DFT results

| Crystal | Space group | Case | Theory | Remark | Result |
|---|---|---|---|---|---|
| LiCO2 | P21/c | Si substituting for C, 25% Si | PBEsol | - | ⟨d⟩ from the doped site to its 2 NNs 1.587 angstrom |
| rhombohedral Sc₂InS | R3̄m | - | MACE-MPA-0 (machine-learned potential) | without LO-TO splitting | ω_max(Γ) 307 cm⁻¹ |
| TiBr2Cl | Ama2 | - | rVV10 | - | mean atomic volume 27 Å^3/atom |
| tetragonal BaTaRuAs₂ | I4̄m2 | Sn on the As site, 1 out of 10 | BEEF-vdW | doubtful: it includes the strain energy of another functional's geometry | substitutional energy 1.4 eV |
| Mn4AlGa3Ge4 | I4mm | - | SOGGA | - | mean atomic volume 14 Å^3/atom |
| monoclinic Cd₅ZnS₅Se | Cm | - | r²SCAN | - | length of lattice vector a 15.30 angstrom; lattice parameter b 4.113 angstrom; unit cell dimension c 9.833 angstrom; β (conventional cell) 105.1 degrees |
| SrReO3 | C2/m | V substituting for Re, 1 in 6 | HSE06 | - | length of lattice vector a 12.68 angstrom; lattice parameter b 5.745 angstrom; unit cell dimension c 4.291 angstrom; ⟨d⟩ from the doped site to its 5 NNs 1.962 angstrom; per-atom volume change ΔV/V0 -0.514 % |
| Ba3Y2O6 | I4/mmm | - | HSE06 | - | theoretical direct gap Eg,dir 4.008 eV |
| trigonal In₆NAs₅ | P3m1 | neutral As on the In site (site 6 of 6), vs. pure elements, 36 atoms/cell | PBEsol | - | formation enthalpy 1.3 eV |
| orthorhombic GaAlAsSb(110) surface | Pmc2₁ | film thickness 14.4 Å | BEEF-vdW | - | CBM depth below vacuum 4.2 eV |
| orthorhombic WB | - | P on the B site, doped with 12.5% phosphorus | HSE06 | - | density of states within about 0.4 eV of the Fermi energy 0.290 states/eV per atom |
| tetragonal LiBi(110) surface | P4/mmm | film thickness 21.3 Å | vdW-DF-C09 | doubtful | surface energy γ 0.6 J/m2 |